First-principles data

Formula; Space group; System; Theory; Remark; Result
FeTaNbO6; Cm; spins up-up-down; TASK; doubtful: the run may have ended in a false, metastable or unconverged electronic or spin state; highest spin moment of any atom 3.802 Bohr magnetons
Cu3CoSc4; P4/mmm, tetragonal; -1.2% biaxial strain in the (001) plane; PBEsol; doubtful; "highest spin moment of any atom 0.446 Bohr magnetons; E(ε) − E(0) 1.738 meV/atom"